Calculated properties

Compound & Symmetry & Case & Theory & Remark & Formation energy [eV] \\
\hline
CaRu$_{6}$P$_{4}$ & P-6m2, No. 187 & neutral interstitial N, 33 atoms per supercell, pure elements as reference & BEEF-vdW & doubtful: it includes the strain energy of another functional's geometry & 1.95 \\